Computed values

formula & symmetry & system & functional & remark & result \\
\hline
Pt$_{6}$CrHf & P4/mmm & neutral Cr on the Pt site (next to 4 Hf and 8 Pt), 32-atom supercell, elemental reference states & PET-OMat-S (machine-learned potential) & - & ΔE$_{f}$ 1.21 eV \\
FeNb$_{4}$P & P4/mcc & Ta-on-Nb substitution, site fraction 1/16 & HSE & - & electronic DOS in a window of about ±0.4 eV centered on the Fermi energy 0.628 states/eV per atom \\
Cu$_{2}$Ag$_{5}$Co$_{7}$ & P3m1 & Au-on-Cu substitution (site 1 of 2), doped with 16.7% gold & BEEF-vdW & - & electronic DOS in a window of about ±0.4 eV centered on the Fermi energy 0.734 states/eV per atom; near-E$_{F}$ spin polarization -60.96 %; net spin magnetisation per cell 35 μB; maximum local spin moment 1.753 μB \\
hexagonal vanadium diboride & - & Br-on-B substitution, site fraction 1/16 & GGA-PBEsol & doubtful: the cell isn't fully relaxed & energy of substitution 9.81 eV \\
SnAuPt$_{4}$ & P2$_{1}$/m & - & r²SCAN & - & electronic DOS in a window of about ±0.4 eV centered on the Fermi energy 0.522 states/eV per atom \\
Hg2ZnSe3 & P3m1 & (11-20) surface, 6.3 Å film & r²SCAN & - & ionization energy 5.68 eV \\
GaAl6P3As4 & P-1 & neutral As vacancy (next to 4 Al and 2 Ga), 28-atom cell, from the pure elements & OFR2 & doubtful: it includes the strain energy of another functional's geometry & ΔE$_{f}$ 0.56 eV \\
ordered Cs$_{0.5}$KNa$_{0.5}$AuAs & Pm & - & HSE & - & cell volume per atom 30.8 Å³/atom \\